Calculated properties

We ran r2SCAN+rVV10 on Ta₃InS₆(0001) surface in R32, No. 155 and found that its electron work function is 4.54 eV.
We ran DFT-r2SCAN on the (331) surface of fluorite-type CuAl2 in Fm-3m and found that its electron work function is 4.42 eV.